Computed values

- Au₄In₇Sb (Amm2), neutral Au on the In site (site 3 of 5), vs. pure elements, 24 atoms/cell: LAK (remark: doubtful: it includes the strain energy of another functional's geometry) energy of formation 0.05 eV
- cubic Cs₃AlF₆, neutral Cs-site vacancy (6-fold site), vs. pure elements, 40 atoms/cell: r2SCAN (remark: doubtful: the cells may differ in a second way, such as a distortion that only some of them made, so their differences needn't come from the stated change) energy of formation 6.07 eV
- Sn₂HfGeSi₂N₈ (Pm), neutral N-site vacancy (site 5 of 8), vs. pure elements, 28 atoms/cell: PBE (remark: doubtful: it includes the strain energy of another functional's geometry) energy of formation 1.39 eV
- TaSiC2 (P63mc), neutral C interstitial, 32-atom cell, from the pure elements: PBE energy of formation 1.90 eV
- 2H-MoS₂, neutral S-site vacancy, in the sulfur-rich limit, using a cell of 24 atoms: LDA (remark: doubtful: it includes the strain energy of another functional's geometry) energy of formation 3.42 eV
- Ta₂NbVN₄ (Cm), neutral Ta-site vacancy (site 1 of 2), vs. pure elements, 24 atoms/cell: MACE-MPA-0 (machine-learned potential) energy of formation 2.02 eV
- GeH, neutral Ge-site vacancy in a sheet, in the germanium-rich limit, using a cell of 36 atoms: PBEsol (remark: doubtful) energy of formation 1.63 eV
- ordered Hf₀.₅Zr₀.₅ (P-6m2), neutral Hf on the Zr site, in the zirconium-rich limit, using a cell of 36 atoms: PBE (remark: doubtful: it includes the strain energy of another functional's geometry) energy of formation -0.01 eV
- GeSi₃C₃Sn (Cm), neutral Ge-site vacancy, vs. pure elements, 32 atoms/cell: revTPSS (remark: doubtful: it includes the strain energy of another functional's geometry) energy of formation 1.41 eV
- ordered In₀.₇₅Ga₀.₂₅P (P-43m), neutral H interstitial, vs. pure elements, 32 atoms/cell: PBEsol energy of formation 1.53 eV
- TiTaWN₃ (P3m1), neutral N-site vacancy (next to 3 Ti and 3 W), vs. pure elements, 24 atoms/cell: PBEsol energy of formation 3.99 eV
- ordered In₀.₅Al₀.₅Sb (P3m1), neutral Al on the In site (site 1 of 3), vs. pure elements, 36 atoms/cell: r2SCAN (remark: doubtful: it includes the strain energy of another functional's geometry) energy of formation -0.14 eV
- Nb₃CN₂ (P-6m2), neutral C on the N site, vs. pure elements, 24 atoms/cell: rev-vdW-DF2 (remark: doubtful: it includes the strain energy of another functional's geometry) energy of formation 2.40 eV
- ordered In₀.₅Ga₀.₅N (P3m1), neutral H interstitial, vs. pure elements, 36 atoms/cell: WC (remark: doubtful: it includes the strain energy of another functional's geometry) energy of formation 0.93 eV
- Hg₃Te₂Br₂ (I2₁3), neutral Br on the Te site, vs. pure elements, 28 atoms/cell: PBEsol (remark: doubtful) energy of formation 0.44 eV
- LiCo₂ (P6₃/mmc), neutral Co-site vacancy (site 1 of 2), in the lithium-rich limit, using a cell of 36 atoms: PET-OMat-S (machine-learned potential) energy of formation 1.50 eV
- ordered SrIn₀.₅Al₃.₅ (C2), neutral H interstitial, vs. pure elements, 30 atoms/cell: r2SCAN energy of formation 0.36 eV
- ordered W₀.₅Mo₀.₅S₂ (P-6m2), neutral Mo self-interstitial, vs. pure elements, 24 atoms/cell: PBE+D3(BJ) energy of formation 2.32 eV
- Ge7C (P-3m1), neutral Ge interstitial, 48-atom cell, Ge-rich: PET-MAD-S 1.6 (machine-learned potential) energy of formation -0.14 eV
- Sn4Se5S3 (Cm), neutral S-on-Sn antisite (next to 1 S and 5 Se), 24-atom cell, from the pure elements: PBEsol energy of formation 2.16 eV
- ZrO₂ (Pca2₁), neutral O-site vacancy (3-fold site), in the oxygen-rich limit, using a cell of 24 atoms: LDA (remark: doubtful: it includes the strain energy of another functional's geometry) energy of formation 6.73 eV
- ordered PbS₀.₅Se₀.₅ (R-3m), neutral Pb on the Se site, vs. pure elements, 52 atoms/cell: PBEsol (remark: doubtful) energy of formation 2.91 eV
- TiPt₃SSe₇ (Pm), neutral Pt-site vacancy (next to 2 S and 4 Se), vs. pure elements, 24 atoms/cell: PBE+D3(BJ) energy of formation 3.02 eV
- Ge₂SiN₄ (Imma), neutral Ge-site vacancy (4-fold site), vs. pure elements, 28 atoms/cell: PBE (remark: doubtful: the cell, or its vacuum, may be too small for this result) energy of formation 7.00 eV